Calculated properties

When BaSrCuSi (Amm2) (elements: metals) is calculated with r²SCAN, the formation energy of the most stable exchange antisite pair is -0.20 eV.

When a (001)-oriented surface of CoOs (Pmma, no. 51) is calculated with r²SCAN, the vacuum work function is 4.90 eV.

We ran r2SCAN+U on Ba3Cr4(AsP3O12)(PO4)5 (P1) (remark: the magnetic order is undecided) and found that its maximum local moment m_max is 2.33 μ_B, its μ0M is 0.17 T and its energy gain of the FM state over the most stable alternative spin configuration is 0.0 meV per magnetic atom.

We ran r2SCAN+rVV10 on CrCu16Mg7Sn8Te32 (I222, no. 23) and found that its cell volume per atom is 29.4 Å³ per atom.

We ran r²SCAN on In3Sc3Zr2 (Immm, no. 71) (remark: the magnetic order is undecided) and found that its maximum local moment m_max is 0.36 μ_B, its μ0M is 0.00 T, its magnitude of the spin polarisation P at the Fermi energy is 0.00 % and its energy gain of the FM state over the most stable alternative spin configuration is -4 meV per magnetic atom.

When NaH2AsO4·H2O (P2_1/m, no. 11) is calculated with r2SCAN+rVV10, the heat of formation is -1.36 eV atom⁻¹.

We ran r²SCAN on MoCrB2 (Amm2) and found that its volumetric mass density is 7.41 g cm⁻³, its E_compound − E_competing phases is 34 meV atom⁻¹, its E_coh per atom is 5.82 eV atom⁻¹ and its DOS(EF) is 0.68 per eV per atom.

When Ir2S7 (Pmmn, no. 59) is calculated with r2SCAN+rVV10, the cell volume per atom is 21.6 Å³ per atom.

We ran r²SCAN on Cu4InSc (F-43m, no. 216) and found that its K0 is 128 GPa.

When GaHf (Pnma, no. 62) is calculated with GGA-PBEsol, the heat of formation is -0.57 eV atom⁻¹.

When Mg2HgZnSe4 (I-42m) is calculated with r2SCAN+rVV10, the donor level depth EC − ED (hydrogenic model) is 22.7 meV, the effective Bohr radius of a hydrogenic donor is 31.7 Å and the ε_static (point-charge screening) is 10.0.

When Hf3N4Y (R-3m, no. 166) is calculated with r²SCAN, the K0 is 251 GPa.

We ran r2SCAN+rVV10 on a (111)-oriented surface of Ag8In7PtSe8Te8 (P1, no. 1) and found that its surface energy σ is 0.41 J m⁻².

We ran r²SCAN on Bi17CoO36Y6 (P1, no. 1) and found that its volumetric mass density is 7.59 g cm⁻³, its E_compound − E_competing phases is 95 meV atom⁻¹ and its E_coh per atom is 4.70 eV atom⁻¹.

We ran r²SCAN on Rh6TlSb4 (P-6m2) and found that its cell volume per atom is 18.3 Å³ per atom.

When the (10-1) surface of Mg8Hg3ZnSe12 (P1) is calculated with r²SCAN, the surface energy σ is 0.40 J m⁻².